Calculated properties

Compound, Space group, Case, Theory, Remark, Result, measured
CoFe2In3GaO10, R3m, -, r2SCAN+U, -, bulk modulus 184 GPa, -
SrAlSbO4, P21/c, -, DFT-r2SCAN, -, density 4.08 g/cm³; energy above competing phases 148 meV/atom; cohesive energy 5.28 eV/atom, -
Zr5Al3C2, Cmcm, no spin, DFT-r2SCAN, -, formation energy -0.71 eV/atom, -
hexagonal Al₃Be₆MgCa₂As₉, "P6₃, #173", -, DFT-r2SCAN, -, calculated band gap 0.89 eV, -
rhombohedral Al₃Mg₃N₅, "R3m, #160", -, DFT-HSE06, -, volume 10.9 Å³/atom, -
monoclinic GaAuSiO₅, "P2₁/c, #14", -, DFT-r2SCAN, -, density 6.64 g/cm³; energy above competing phases 58 meV/atom; cohesive energy 4.91 eV/atom, -
LuCoIn2, Cmcm, -, DFT-r2SCAN, -, volume 20.2 Å³/atom, -
Zr4CoPd4Pb4, P-43m, -, DFT-r2SCAN, -, shear modulus 48 GPa; Young's modulus 128 GPa, -
orthorhombic ZrGa₂NiN₄, "Pmmm, #47", -, DFT-r2SCAN, -, density 5.74 g/cm³; energy above competing phases 111 meV/atom; cohesive energy 5.14 eV/atom; states at Fermi level 0.25 per eV per atom, -
monoclinic CoGeMo₂Se₆, "Pm, #6", -, r2SCAN+rVV10, -, density 6.60 g/cm³; energy above competing phases 65 meV/atom; cohesive energy 4.25 eV/atom; states at Fermi level 0.10 per eV per atom, -
TiAsPSe6, R3, -, DFT-r2SCAN, -, calculated band gap 1.42 eV, -
orthorhombic BiHgNa, "Pnma, #62", -, r2SCAN+rVV10, -, calculated band gap 0.00 eV, -
CaCu3GeTc3O12, R-3, -, "r2SCAN+U, by a search for non-collinear orders", -, net moment with spins free to turn 0.99 μB per formula unit, -
rhombohedral Co₂WNb, "R3m, #160", -, DFT-r2SCAN, -, density 12.11 g/cm³; energy above competing phases 57 meV/atom; cohesive energy 5.97 eV/atom; states at Fermi level 0.77 per eV per atom, -
monoclinic V₅S₈, "C2/m, #12", -, DFT-r2SCAN, -, density 3.76 g/cm³; energy above competing phases -21 meV/atom; cohesive energy 4.81 eV/atom, "density = 3.9 g/cm³ (single crystal, F2/m setting, measured density)"
monoclinic CoHf₂SrP₄, "P2₁/m, #11", -, DFT-r2SCAN, -, density 6.96 g/cm³; energy above competing phases 75 meV/atom; cohesive energy 5.22 eV/atom; states at Fermi level 0.32 per eV per atom, -
cubic perovskite BiBaO₃, -, -, DFT-r2SCAN, -, net magnetic moment 0.00 μB/atom, -
trigonal TiHfLa₃LiO₉(0001) surface, "P3c1, #158", -, DFT-r2SCAN, -, surface energy 0.77 J/m2, -
tetragonal CaSrS₂, "I4₁/amd, #141", -, DFT-r2SCAN, -, net magnetic moment 0.00 μB/atom, -
monoclinic Sc₃MgGeN₅, "Cm, #8", -, DFT-r2SCAN, -, net magnetic moment 0.00 μB/atom, -
orthorhombic Ir₂B, "Pmmn, #59", -, "the learned potential PET-MAD, at its own relaxed structure and not DFT's", -, "volume in a learned potential, at its own relaxed structure 12.40 Å³ per atom; formation energy in a learned potential, at its own relaxed structures -0.234 eV per atom; energy above rivals in a learned potential, at its own relaxed structures -19 meV per atom", -
monoclinic WO₂, "P2₁/m, #11", without spin polarization, DFT-r2SCAN, -, density 9.57 g/cm³; cohesive energy 6.40 eV/atom; states at Fermi level 0.203 per eV per atom, "WO2 (MoO2 type, monoclinic, P21/c): density = 10.82 g/cm³ (X-ray); WO2 (monoclinic, P21/c): cohesive energy = 6.6854 eV per atom (0 K)"
monoclinic InRbTe₂, "C2/c, #15", -, r2SCAN+rVV10, -, bulk modulus 19 GPa, -
monoclinic V₅TaC₃(10-1) surface, "C2/m, #12", -, DFT-r2SCAN, -, work function 3.52 eV, -
Tl2NiGeO5, P-1, -, r2SCAN+U, -, net magnetic moment 0.00 μB/atom, -
orthorhombic NiPrGe₃(100) surface, "Cmmm, #65", without spin polarization, DFT-r2SCAN, -, work function 4.05 eV, -
monoclinic V₅O₁₂, "P2₁/c, #14", -, r2SCAN+U, -, gain of a spin spiral over the lowest collinear order 0.0 meV per magnetic atom; share of a twist's cost that competing couplings take away 0.00 %; angle from collinear of the spiral's nearest spins that turn 0.00 °; twist of the spin spiral 0 ° per nm, -
triclinic GaFe₂La₂Ge₃, "P1, #1", -, DFT-r2SCAN, -, formation energy -0.58 eV/atom, -
orthorhombic Th₂CrN₃(015) surface, "Immm, #71", -, DFT-PBEsol, -, work function 2.68 eV, -
orthorhombic Mn₂Dy₃Si₃, "Cmcm, #63", -, DFT-r2SCAN, 4f moments left out, net magnetic moment 0.00 μB/atom, -
rhombohedral Ni₄SrO₈(0001) surface, "R-3m, #166", -, DFT-r2SCAN, -, ionization energy 2.23 eV, -
monoclinic MoSeF₇, "P2₁/c, #14", -, r2SCAN+U+rVV10, -, formation energy -2.21 eV/atom, -